Calculated properties

When interstitial O next to interstitial O in bixbyite In2O3 [Ia-3] (in its lowest form at each charge) is calculated with HSEsol (remark: not checked against measurements), the trap level Et − Ev (0/2-) is 2.42 eV, the pressure coefficient of the (0/-2) transition level relative to the valence band maximum is 4 meV/GPa and the linear pressure coefficient of E_CBM − ε(0/-2) is 30 meV/GPa.

When Se-site vacancy in a freestanding trigonal-prismatic (2H) WSe₂ monolayer is calculated with dielectric-dependent range-separated hybrid r2SCAN (remark: such values missed their lab check), the trap level Et − Ev (0/-) is 1.96 eV, the trap depth Ec − Et (0/-) is 0.61 eV and the absolute (0/-1) transition level (vacuum level = 0) is -3.80 eV.

When tantalum replacing dysprosium in Dy₂O₃ [No. 206] (24d site, 6-fold O coordination, mean distance 2.28 Å) is calculated with r2SCAN with HSE06 band edges (remark: spin-orbit coupling matters here, and is left out; less sure for a partly filled d or f shell; the host's gap may be too narrow), the trap level Et − Ev (0/-) is 5.13 eV and the trap depth Ec − Et (0/-) is 0.33 eV.

When a zirconium-site vacancy in ordered Hf₀.₅Zr₀.₅O₂ [No. 7] (total magnetization (μB): 1 for q = -3, 0 for q = -4, metastable minimum for q = -4) is calculated with HSE06 (remark: one charge is never the lowest (negative U)), the trap level Et − Ev (3-/4-) is 1.82 eV and the trap depth Ec − Et (3-/4-) is 3.80 eV.